formula, symmetry, case, method, computed band gap [eV], expt.
Al2 Ga3 Lu1 P6, P3m1, -, rSCAN, 1.33, -
Au1 Li1 Nb1, Cmme, -, optB88-vdW, 0.00, -
Hf1 S8 Ti2 Zr1, P3m1, under uniaxial strain of -3% in the [11-20] direction, HISS, 1.20, -
Ag2 O2 Pb1, C2/c, "+2.4% biaxial strain in (010), no Poisson relaxation", DD-PBE0, 2.47, -
As1 Ga1 In1 P1, Pmm2, -, MN15, 2.37, -
Cs1 Ga1 S2, C2, -, HSE06, 4.14, -
Cl1 I1 Pb1, P3m1, -, GLLB-SC, 4.52, -
S3 Sb2, P2_1/c, "biaxial ε_∥ = +0.8%, (010) plane", HISS+SOC, 2.56, unstrained S3 Sb2 (Pnma): band gap = 1.78 eV (direct)
Ba2 Ge4 Ni2 Sb1 Sn1, Amm2, -, HSE06, 0.00, -
Ta3Mn3Ir3Al2Tl, Imm2, -1.5% biaxial strain in the (001) plane, HISS, 1.32, -
La2PtNiN, P4/mmm, -, optB86b-vdW, 0.00, -
Cs2 F3 O3 Rb1 W1, R3, -, HSE06, 6.14, -